{"compound": "MoVS3Se", "space_group": "P1", "system": "Ta substituting for Mo (next to 4 S and 2 Se), 1 in 4", "method": "TASK", "DOS within ~0.4 eV of EF [states/eV per atom]": 0.287, "spin polarization P close to the Fermi level [%]": -43.37, "net spin magnetisation per cell [μ_B]": 4.243, "maximum local spin moment [μ_B]": 1.298}
{"compound": "O4VW", "space_group": "Pmn21, No. 31", "method": "DFT-r2SCAN", "magnetic moment per atom [μ_B/atom]": 0.36}
{"compound": "Mg4Pd2Sn5", "space_group": "P2/m, No. 10", "system": "Cd(Sn) center (site 2 of 3), 1 in 15", "method": "DFT-HSE06", "remark": "doubtful", "substitution energy [eV]": -0.20}
{"compound": "CaAl4", "space_group": "I4/mmm", "system": "(100) surface, 10.7 Å film", "method": "DFT-PBEsol", "DOS within ~0.2 eV of EF [states/eV per atom]": 0.337}